Calculations on Cu3Al (P63/mmc) with r2SCAN yield a bulk modulus of 152 GPa.

Calculations on CsK2Br3 (P-3m1) with SevenNet-l3i5 (machine-learned potential) yield a bulk modulus of 12 GPa.

With HSE06, we obtain for GaGeSb (P3̄m1, #164) a bulk modulus of 56 GPa.

With HSE06, we obtain for SrMgCu2Cd2 (P-3m1) a bulk modulus of 44 GPa.

Calculations on Sr₄OSe₃ (P4/mmm, #123) with PBEsol yield a bulk modulus of 48 GPa.

With MACE-MPA-0 (machine-learned potential), we obtain for NaBO2 (I-42d) a bulk modulus of 153 GPa.

With PBEsol, we obtain for LuTaN₂O (Pmc2₁, #26) a bulk modulus of 171 GPa.

Calculations on SrMg2PtPb (I4mm) with HSE06 yield a bulk modulus of 50 GPa.

Calculations on CaNiPN (P4/nmm, #129) with PBEsol yield a bulk modulus of 131 GPa.

With PET-MAD-S 1.6 (machine-learned potential), we obtain for BaSrMg₄In₂Ga₂ (Amm2, #38) a bulk modulus of 36 GPa.

Calculations on Mg₃SnTe₄ (R3̄m, #166) with MACE-MPA-0 (machine-learned potential) yield a bulk modulus of 40 GPa.

Calculations on LaScCu₂ (P4/mmm, #123) with PBEsol yield a bulk modulus of 75 GPa.

With PET-OMAD-S (machine-learned potential), we obtain for InGa₃AsN₃ (Pm, #6) a bulk modulus of 121 GPa.

Calculations on RbCl (P63/mmc) with r2SCAN yield a bulk modulus of 16 GPa. Experiment gives RbCl (cubic, Fm-3m) a bulk modulus of 16 GPa (polycrystal, 293 K).

With PBEsol, we obtain for Fe6Sn3SiGe2 (Immm) a bulk modulus of 183 GPa.

With SevenNet-0 (machine-learned potential), we obtain for Lu₂AsTe (R3m, #160) a bulk modulus of 69 GPa.